Calculated properties

* clean Cu(110) surface, full inhibitor layer of butanethiol (bound by BuSH → C4H9S* + ½ H2), 1.08 nm² cell, 5.6 molecules per nm²: r²SCAN+rVV10 Φ 3.34 eV
* RuAl [Pm-3m], freestanding 1.05 nm (110) film, 5 atomic layers, with 7.9 F atoms/nm² adsorbed in an ordered layer on the top face: r2SCAN (remark: this method missed its lab check on elements' work functions; magnetic here, unlike the bulk, perhaps spuriously) work function Φ averaged over both faces 4.92 eV
* Cl adlayer on δ-Ni2Si (100) with Ni termination, indexed with b < a < c, 1.05 nm² cell: rev-vdW-DF2 work function at an adsorbate density of 5.7 nm⁻² 5.86 eV, q_Bader per adsorbate (average, 5.7 nm⁻²) -0.49 e, work function at an adsorbate density of 7.6 nm⁻² 5.88 eV, q_Bader per adsorbate (average, 7.6 nm⁻²) -0.51 e, work function at an adsorbate density of 8.6 nm⁻² 5.82 eV, q_Bader per adsorbate (average, 8.6 nm⁻²) -0.52 e
* Mg grown pseudomorphically on the clean ZrN(100) surface, 1 monolayer: r²SCAN+rVV10 Φ 3.01 eV, shortest bond from the contact layer to a substrate N atom 2.22 Å, top-layer spin magnetic moment per atom (Hirshfeld, absolute value) 0.00 μ_B
* an adlayer of atomic H on Si-terminated Mo5Si3(110), 1.01 nm² cell: rev-vdW-DF2 work function at an adsorbate density of 23.9 nm⁻² 4.53 eV, q_Bader per adsorbate (average, 23.9 nm⁻²) -0.41 e
* layer of adsorbed NH on the Al-terminated γ-TiAl(110) slab, 1.37 nm² cell: rev-vdW-DF2 (remark: the surface itself rearranges) work function at an adsorbate density of 13.1 nm⁻² 2.94 eV, work function at an adsorbate density of 17.5 nm⁻² 3.98 eV, q_Bader per adsorbate (average, 17.5 nm⁻²) -1.47 e
* Nb [Im-3m], free-standing 0.83 nm diameter [110] nanowire, 14 atoms per repeat: RPBE on rescaled r²SCAN geometries (remark: this method missed its lab check on elements' work functions) work function Φ 3.30 eV
* a rearranged form of bare C54-TiSi2(001), after adsorbing 15.3 Cl per nm², 1.57 nm² cell: r²SCAN+rVV10 (remark: a rebuilt layer, which a real surface needn't reach) Φ 5.69 eV, ΔΦ relative to the unmodified surface 1.19 eV
* pseudomorphic W on monolayer WS2, 3 monolayers: r²SCAN+rVV10 Φ 4.40 eV, shortest bond from the contact layer to a substrate S atom 2.40 Å, Bader charge q per atom, first atomic layer 0.45 e, top-layer spin magnetic moment per atom (Hirshfeld, absolute value) 0.00 μ_B, εd − EF (top layer) 0.34 eV
* coherent epitaxial Ni film on Ag(111), 2 monolayers: r²SCAN+rVV10 Φ 4.17 eV, shortest bond from the contact layer to a substrate Ag atom 2.69 Å, Bader charge q per atom, first atomic layer 0.12 e, top-layer spin magnetic moment per atom (Hirshfeld, absolute value) 0.91 μ_B, εd − EF (top layer) -1.48 eV
* Cp-covered Co/Si-terminated CoSi(100), 1.17 nm² cell: rev-vdW-DF2 work function at an adsorbate density of 0.9 nm⁻² 4.48 eV, q_Bader per adsorbate (average, 0.9 nm⁻²) -0.57 e, work function at an adsorbate density of 1.7 nm⁻² 4.34 eV, q_Bader per adsorbate (average, 1.7 nm⁻²) -0.61 e, work function at an adsorbate density of 2.6 nm⁻² 4.24 eV, q_Bader per adsorbate (average, 2.6 nm⁻²) -0.66 e
* NiSi [Pnma], freestanding 0.77 nm (100) film, 12 atomic layers, both faces Si-terminated and cut 0.87 Å above the next Ni layer, with 5.4 N atoms/nm² adsorbed in an ordered layer on the top face: RPBE on rescaled r²SCAN geometries (remark: this method missed its lab check on elements' work functions; partly reconstructed from the ideal cut) work function Φ averaged over both faces 4.81 eV
* Al(CH3) on RhAl(110) with mixed Al/Rh termination, 1.01 nm² cell: rev-vdW-DF2 (remark: at best metastable in rev-vdW-DF2) work function at an adsorbate density of 9.9 nm⁻² 3.86 eV
* homoepitaxial W adatom layer on W(110), 1.14 nm² cell: rev-vdW-DF2 (remark: at best metastable in rev-vdW-DF2; a forced packing, past saturation) work function at an adsorbate density of 14.9 nm⁻² 4.56 eV, q_Bader per adsorbate (average, 14.9 nm⁻²) -0.06 e
* initially bare Al(110), after adsorbing 1.1 Br per nm², 0.90 nm² cell: RPBE//r²SCAN+rVV10 (remark: r2SCAN+rVV10 missed its lab check on level shifts) Φ 4.52 eV, ΔΦ relative to the unmodified surface 0.50 eV
* coherent epitaxial Pt film on Pd(111), 3 monolayers: r²SCAN+rVV10 (remark: the program warned about an electronic state; the slab's magnetism may be an artefact) Φ 5.85 eV, shortest bond from the contact layer to a substrate Pd atom 2.76 Å, Bader charge q per atom, first atomic layer -0.04 e, top-layer spin magnetic moment per atom (Hirshfeld, absolute value) 0.18 μ_B, εd − EF (top layer) -2.38 eV
* TaP [I41md], free-standing 1.09 nm thick (112) film, 10 atomic layers, unlike faces with the top one Ta-terminated: PBEsol on rescaled r²SCAN geometries (remark: this method missed its lab check on elements' work functions) work function Φ averaged over both faces 4.21 eV
* C2H5 adlayer on the Ni(111) surface, 0.85 nm² cell: rev-vdW-DF2 (remark: a forced packing, past saturation) work function at an adsorbate density of 9.4 nm⁻² 3.74 eV, q_Bader per adsorbate (average, 9.4 nm⁻²) -0.25 e, work function at an adsorbate density of 10.6 nm⁻² 3.77 eV, q_Bader per adsorbate (average, 10.6 nm⁻²) -0.24 e
* ruthenium (0001) surface, bare before adsorption, with 23.8 × 10¹⁴ H atoms/cm² adsorbed, 0.76 nm² cell: RPBE//r²SCAN+rVV10 (remark: r2SCAN+rVV10 missed its lab check on level shifts) Φ 4.54 eV, ΔΦ relative to the unmodified surface -0.26 eV
* pseudomorphic Fe on Ta(110), 2 monolayers: r²SCAN+rVV10 Φ 3.97 eV, shortest bond from the contact layer to a substrate Ta atom 2.61 Å, Bader charge q per atom, first atomic layer -0.25 e, top-layer spin magnetic moment per atom (Hirshfeld, absolute value) 3.16 μ_B, εd − EF (top layer) -1.22 eV
* CH adlayer on the Al-terminated Al3Ta (110) facet, 1.4 nm² cell: rev-vdW-DF2 (remark: the surface itself rearranges) work function at an adsorbate density of 8.6 nm⁻² 3.76 eV, work function at an adsorbate density of 9.3 nm⁻² 4.13 eV, work function at an adsorbate density of 10.0 nm⁻² 4.20 eV, q_Bader per adsorbate (average, 10.0 nm⁻²) -1.96 e
* coherent epitaxial Al film on Nb(110), 2 monolayers: r²SCAN+rVV10 Φ 4.40 eV, shortest bond from the contact layer to a substrate Nb atom 2.78 Å, Bader charge q per atom, first atomic layer -0.10 e, top-layer spin magnetic moment per atom (Hirshfeld, absolute value) 0.00 μ_B
* Al3Sc [Pm-3m], free-standing 2.36 nm thick (111) film, 10 atomic layers: RPBE on rescaled r²SCAN geometries (remark: this method missed its lab check on elements' work functions) work function Φ 4.20 eV
* ZrN [Fm-3m], free-standing 0.62 nm diameter [111] nanowire, 20 atoms per repeat, as Zr10N10: RPBE on rescaled r²SCAN geometries (remark: this method missed its lab check on elements' work functions; counted from a Fermi level inside its gap) work function Φ 3.08 eV